crystal, space group, functional, bulk modulus [GPa]
ZrSn5N8, R-3m, PET-MAD-S 1.6+D3(BJ) (machine-learned potential), 190
ordered HfPtZn0.5Hg0.5, C2/m, DFT-PBEsol, 172
Hg2Cu3S5, R3m, PET-OMat-S (machine-learned potential), 66
SrScSb, I4/mmm, SG4, 47
Ba2MgSe3, Immm, DFT-PBEsol, 43
YInN2, I41/amd, PET-OMAD-S+D3(BJ) (machine-learned potential), 170
Hf2SiPTe2, P-4m2, rVV10, 50
Hf2Ti3VIn2C2, Fmmm, DFT-PBEsol, 162
CaLuRh2, P4/mmm, DFT-PBEsol, 98
GaAl2As3, P31m, GFN1-xTB (tight binding), 64
In3AlSbN3, Pmm2, DFT-PBEsol, 101
NbGe2, I4/mmm, DFT-PBEsol, 155
Ru5Cu3, P-6m2, DFT-PBEsol, 254
Mg4ZrAg, P4/mmm, DFT-HSE06, 55
Ta4Mo3, P6/mmm, SevenNet-l3i5 (machine-learned potential), 230
AlNbO4, P2/c, DFT-r2SCAN, 221